the reaction CH3N(C)CH3* → CH3N(C)CH2* + H* on Cu(111) by rev-vdW-DF2 → transition-state C–H bond length for the bond being broken 2.01 Å, ν‡ (magnitude of the imaginary frequency, fixed slab) 516 1/cm, net atomic Bader charges summed over the adsorbate in the transition state -0.49 e, ZPE(TS) − ZPE(reactant state) -0.20 eV
elementary step CH3CH2C* + * → CH3CHC* + H* on C54-TiSi2(111) with Si termination by rev-vdW-DF2 → transition-state C–H bond length for the bond being broken 1.61 Å, ν‡ (magnitude of the imaginary frequency, fixed slab) 864 1/cm, net atomic Bader charges summed over the adsorbate in the transition state -1.84 e, ZPE(TS) − ZPE(reactant state) -0.13 eV
elementary step CH2CH(CH2)O* + * → CH2CH(CH)O* + H* on Ir(211) by rev-vdW-DF2 → transition-state C–H bond length for the bond being broken 1.45 Å, ν‡ (magnitude of the imaginary frequency, fixed slab) 562 1/cm, net atomic Bader charges summed over the adsorbate in the transition state -0.65 e, ZPE(TS) − ZPE(reactant state) -0.13 eV
CHCHCHCCH + O → CHCCHCHC + OH reaction with all species adsorbed on Ru(10-11) by rev-vdW-DF2 → transition-state C–H bond length for the bond being broken 1.39 Å, forming H-O bond distance at the TS 1.35 Å, ν‡ (magnitude of the imaginary frequency, fixed slab) 1464 1/cm, net atomic Bader charges summed over the adsorbate in the transition state -1.66 e, ZPE(TS) − ZPE(reactant state) -0.11 eV
elementary step CH3CH* + * → CH3C* + H* on Pt(111) by rev-vdW-DF2 → transition-state C–H bond length for the bond being broken 1.29 Å, ν‡ (magnitude of the imaginary frequency, fixed slab) 42 1/cm, net atomic Bader charges summed over the adsorbate in the transition state -0.02 e, ZPE(TS) − ZPE(reactant state) -0.08 eV
dissociation of CH3CC* into CH2CC* and H* on N-terminated ε-TaN(10-11) by rev-vdW-DF2 → transition-state C–H bond length for the bond being broken 1.56 Å, ν‡ (magnitude of the imaginary frequency, fixed slab) 1007 1/cm, net atomic Bader charges summed over the adsorbate in the transition state -1.57 e, ZPE(TS) − ZPE(reactant state) -0.14 eV
decomposition CH3OH* → CH2OH* + H* over Si-terminated IrSi(011), indexed with b < a < c by rev-vdW-DF2 → transition-state C–H bond length for the bond being broken 1.46 Å, ν‡ (magnitude of the imaginary frequency, fixed slab) 930 1/cm, net atomic Bader charges summed over the adsorbate in the transition state -0.11 e, ZPE(TS) − ZPE(reactant state) -0.15 eV
HCO(a) → CO(a) + H(a) on the Al-terminated (001) face of θ-CuAl2 by rev-vdW-DF2 → transition-state C–H bond length for the bond being broken 1.61 Å, ν‡ (magnitude of the imaginary frequency, fixed slab) 236 1/cm, net atomic Bader charges summed over the adsorbate in the transition state -1.00 e, ZPE(TS) − ZPE(reactant state) -0.17 eV
reaction tmeda* + O* → CH3N(CH3)CH2CHN(CH3)CH3* + OH* on Ni(111), tmeda: tetramethylethylenediamine by rev-vdW-DF2 → transition-state C–H bond length for the bond being broken 1.45 Å, forming H-O bond distance at the TS 1.23 Å, ν‡ (magnitude of the imaginary frequency, fixed slab) 1404 1/cm, net atomic Bader charges summed over the adsorbate in the transition state -0.78 e, ZPE(TS) − ZPE(reactant state) -0.16 eV
reaction Rh(cod)* + O* → Rh(cyclo[CH2CH2CHCHCH2CHCHCH])* + OH* on Rh(111), cod: 1,5-cyclooctadiene by rev-vdW-DF2 → transition-state C–H bond length for the bond being broken 1.50 Å, forming H-O bond distance at the TS 1.13 Å, ν‡ (magnitude of the imaginary frequency, fixed slab) 1048 1/cm, net atomic Bader charges summed over the adsorbate in the transition state -0.29 e, ZPE(TS) − ZPE(reactant state) -0.17 eV
reaction Ti(CH3)2Cp2* → Ti(CH2)(CH3)Cp2* + H* on Al-terminated Al3Ti(110) by rev-vdW-DF2 (remark: it probably has a faster way to split) → transition-state C–H bond length for the bond being broken 1.49 Å, ν‡ (magnitude of the imaginary frequency, fixed slab) 1231 1/cm, net atomic Bader charges summed over the adsorbate in the transition state -0.94 e, ZPE(TS) − ZPE(reactant state) -0.17 eV
dissociation of adsorbed CHCHCHCH into CHCHCHC* and H* on Si-terminated t-MoSi2(112) (tetragonal) by rev-vdW-DF2 → transition-state C–H bond length for the bond being broken 1.52 Å, ν‡ (magnitude of the imaginary frequency, fixed slab) 794 1/cm, net atomic Bader charges summed over the adsorbate in the transition state -2.15 e, ZPE(TS) − ZPE(reactant state) -0.15 eV